{"formula": "reaction chd* → cyclo[CH2CHCHCHCHCH]* + H* on Ru(0001) precovered with 3.1 Me-amd per nm²", "case": "1.59 nm² cell, Me-amd: N,N'-dimethylacetamidinate, chd: 1,3-cyclohexadiene", "xc": "harmonic transition-state theory on r2SCAN+rVV10//rev-vdW-DF2", "remark": "the same calculation in rev-vdW-DF2 missed its lab check on clean surfaces' barriers; may be too fast, as any rise to the separated fragments isn't counted", "log10 of the forward rate constant in s⁻¹ (200 °C)": 9.5, "log10 of the forward rate constant in s⁻¹ (300 °C)": 9.5, "log10 of the forward rate constant in s⁻¹ (400 °C)": 9.6}
{"formula": "amorphous InZnO_x (In/Zn = 5/1)", "case": "In atom (bonded to 5 O; 3.71 Å from the defect) at an O vacancy (charge 0; the missing O was bonded to 3 In and 1 Zn; nearest metals In at 2.0 Å, In at 2.2 Å, In at 2.5 Å, Zn at 3.3 Å and In at 3.5 Å)", "xc": "DFT-r2SCAN", "remark": "such values missed their lab check, which had only other elements; a learned potential made the glass; it may ionize in a larger cell; the sign means little, as η is near 1", "quadrupole coupling C_Q of ¹¹⁵In [MHz]": 117, "field-gradient asymmetry η": 0.98}
{"formula": "Os2Al3", "sg": "No. 139", "case": "free-standing wire, 0.63 nm across and running along [110],, wire stoichiometry Al6Os4, 10 atoms in the 1D unit cell, temperature 300 K, axial current flow", "xc": "RPBE on rescaled r2SCAN geometries", "remark": "not checked against measurements; functionals differ widely on its moments", "ballistic conductance [G₀]": 3.03, "ballistic conductance per cross-sectional area [×10¹⁵ S/m²]": 0.737, "ratio to the bulk's ballistic conductance per area": 1.32, "ratio to the bulk's conductivity (at the same constant relaxation time)": 1.04}
{"formula": "reaction MoCp2Cl2(g) + 6 H2(g) → Mo(s) + 5 C2H4(g) + 2 HCl(g)", "xc": "ωB97M-V with measured sublimation enthalpies", "remark": "this method missed its lab check", "reaction enthalpy at 298 K [eV]": 0.31}